DFT results

Calculations on N on O's site next to interstitial Cu in α-Al2O3 (R-3c) (charge +2, spin 1, about C1 symmetry, nucleus: O with 4 Al at 1.90 to 2.09 Å and 1 Cu at 1.94 Å, 1.94 Å from the atom with the most spin, mean of 2 alike) with hybrid DFT (HSE06) (remark: the sign means little, as η is near 1) yield a ¹⁷O NQCC of 2.69 MHz and a ηQ of 0.93.